DFT results

ωB97X-D3(BJ) run on the gas-phase abstraction Ga(C2H5)3 + CF3 → Ga(C2H4)(C2H5)2 + CHF3 finished: Hirshfeld charge of Ga in the first product = 0.42 e, d(C–H) of the new bond in the second product = 1.10 Å, Mayer bond order of the new C-H bond in the second product = 0.99, Hirshfeld partial charge q(C) in the second product = 0.21 e